1. single Rh adatom on Rh(211) with Si preadsorbed at 23.4 × 10¹⁴ atoms/cm², 1.07 nm² cell: rev-vdW-DF2 (remark: this method missed its lab check on clean surfaces; the surface itself rearranges; the layer rearranges into a lower form than its reference; an adsorbed state may be short-lived; the layer has a lower arrangement that the search missed) formation energy relative to Rh(s) -1.36 eV, ΔE_ads relative to the clean surface (positive = weaker adsorption) -1.76 eV